At the hybrid DFT (HSE06) level, interstitial Mo in diamond cubic Si (Fd-3m) (charge +1, spin 1/2, about C3v symmetry, nucleus: Si with 4 Si at 2.34 to 2.46 Å and 1 Mo at 2.44 Å, 2.44 Å from the atom with the most spin, mean of 3 alike) (remark: sensitive to the k-mesh; the isotropic part lacks core polarization) shows a ²⁹Si HFC A_xx (principal value of smallest magnitude) of 7.18 MHz, a middle principal silicon-29 HFC value by magnitude of 11.8 MHz and a largest-magnitude principal value of the ²⁹Si hyperfine tensor of 11.8 MHz.